DFT-LDA gives Ge<sub>2</sub>N<sub>8</sub>PbSi<sub>3</sub> (space group R-3m) a bulk modulus of 237 GPa.
PET-OMAD-S (machine-learned potential) predicts that Ga<sub>6</sub>InSb<sub>7</sub> (space group R3m) has a bulk modulus of 46 GPa.
HSE predicts that W2Al (space group I4/mmm) has a bulk modulus of 233 GPa.
GAM gives CaTlO6Cl (space group P312) a bulk modulus of 83 GPa.